Calculated properties

With LDA+U+SOC, we obtain for hexagonal GdCuSi (space group P6_3/mmc) a magnetic moment of 2.36 μB/atom. When GdCuSi (AlB2 type, P6/mmm) is measured, the saturation moment per atom is 2.3 μB.
With DFT-r2SCAN, we obtain for orthorhombic Fe2Pt7 (space group Fmmm) a magnetic moment of 1.05 μB/atom.
With r²SCAN-L, we obtain for orthorhombic Fe3Pt2PdNi2 (space group Pmmm) a magnetic moment of 1.42 μB/atom.
With HSE06+D3, we obtain for C4H12Br4FeAs (space group F-43m) (+3% shear strain between [001] and [110]) a magnetic moment of 0.23 μB/atom.
Calculations on trigonal TiNb3S4Se4 (space group P3m1) with HSE06+D3(BJ) yield a magnetic moment of 0.23 μB/atom.
With DFT-r2SCAN, we obtain for orthorhombic CoPd2 (space group Pnma) a magnetic moment of 0.94 μB/atom.
Calculations on rhombohedral InNiF6 (space group R-3) (ferromagnetic (10-11) planes stacked antiferromagnetically) with HSEsol yield a magnetic moment of 0.00 μB/atom.
With DFT-r2SCAN, we obtain for TiMnPdCd (space group Pmmm) (remark: doubtful) a magnetic moment of 0.37 μB/atom.
Calculations on rhombohedral CdMoF6 (space group R-3) with r²SCAN+rVV10 yield a magnetic moment of 0.25 μB/atom.
With optPBE-vdW, we obtain for hexagonal Ta3RhFe2Al3 (space group P-62m) (constrained to the Hf3RhFe2Al3 lattice) a magnetic moment of 0.12 μB/atom.
With DFT-r2SCAN, we obtain for FePt2Ni3 (space group Pmmm) (at 4 GPa) (remark: doubtful: two programs disagree under PBEsol) a magnetic moment of 1.03 μB/atom.
With DFT-r2SCAN, we obtain for tetragonal MnFeZrGe2 (space group I-4m2) (at 3 gigapascals) a magnetic moment of 0.99 μB/atom.
Calculations on rhombohedral Cu2Cr3TaS8 (space group R-3m) (↑↑ spin arrangement) with HISS yield a magnetic moment of 0.64 μB/atom.
Calculations on tetragonal RbMnBi (space group P4/nmm) with WC (remark: not the ground state) yield a magnetic moment of 1.48 μB/atom.
With r²SCAN-L, we obtain for tetragonal BaMn2Sn2 (space group I4/mmm) a magnetic moment of 0.00 μB/atom.
With DFT-HSE06, we obtain for Cu2Sb-type manganese aluminum germanide (-2.25% equibiaxial strain in (001)) a magnetic moment of 0.95 μB/atom. Measurements on unstrained MnAlGe (Cu2Sb type, P4/nmm) find a saturation moment per atom of 0.567 μB.
Calculations on tetragonal Fr2CuF5 (space group P4/mmm) with MS2 yield a magnetic moment of 0.23 μB/atom.
Calculations on monoclinic TaVSi6C8 (space group Pm) with LAK yield a magnetic moment of 0.09 μB/atom.
With SCAN+rVV10, we obtain for NbFeIrNi (space group Pmmm) (-1.5% biaxial strain in the (001) plane) a magnetic moment of 0.42 μB/atom.
Calculations on monoclinic CaV3O8 (space group C2/m) with DFT-PBEsol yield a magnetic moment of 0.08 μB/atom.
With DFT-PBEsol, we obtain for trigonal Mn5S6 (space group P-31c) (remark: not the ground state) a magnetic moment of 0.93 μB/atom.
Calculations on PtNi2CuCo4 (space group P4mm) with DFT-PBEsol yield a magnetic moment of 1.05 μB/atom.
Calculations on trigonal Hf2TiV2Se10 (space group P-3m1) with HISS yield a magnetic moment of 0.20 μB/atom.
With DFT-PBEsol, we obtain for Zr2PdMn3Al2 (space group P3m1) (spins ferromagnetic) a magnetic moment of 0.93 μB/atom.